{"compound": "Pb5SSe2Te2", "space_group": "I4mm", "method": "r2SCAN", "hole eff. mass (directional harmonic avg.) [mₑ]": 0.228}
{"compound": "Mg6GeO8", "space_group": "Fm-3m", "method": "PBEsol", "hole eff. mass (directional harmonic avg.) [mₑ]": 1.128, "G_VRH [GPa]": 106.4, "modulus of elasticity (Hill average) [GPa]": 256.4, "C11 [GPa]": 261.9, "C12 [GPa]": 86.72}
{"compound": "In₂Cd₂Zn₃S₈", "space_group": "F222, no. 22", "method": "PBEsol+D3", "hole eff. mass (directional harmonic avg.) [mₑ]": 0.507}
{"compound": "YRb₂SbTe₄", "space_group": "P2/m, no. 10", "method": "LDA", "remark": "doubtful", "hole eff. mass (directional harmonic avg.) [mₑ]": 0.398}
{"compound": "Bi₃Rb₃Te₂SSe₃", "space_group": "Cm, no. 8", "method": "r2SCAN+rVV10", "remark": "doubtful", "hole eff. mass (directional harmonic avg.) [mₑ]": 0.735}
{"compound": "Rb₃BrI₂", "space_group": "P3̄m1, no. 164", "method": "PBEsol", "hole eff. mass (directional harmonic avg.) [mₑ]": 1.294, "G_VRH [GPa]": 5.79, "modulus of elasticity (Hill average) [GPa]": 14.94, "C11 [GPa]": 19.26, "C12 [GPa]": 6.62}
{"compound": "Mg4TaNbN6", "space_group": "C2", "method": "r2SCAN+D3(BJ)-ATM", "hole eff. mass (directional harmonic avg.) [mₑ]": 0.524, "maximum zone-centre phonon frequency ω_max of the modelled cell [cm⁻¹]": 729.9}
{"compound": "PbSrO₂", "space_group": "Pmc2₁, no. 26", "method": "r2SCAN+rVV10", "hole eff. mass (directional harmonic avg.) [mₑ]": 0.408, "maximum zone-centre phonon frequency ω_max of the modelled cell [cm⁻¹]": 378.0}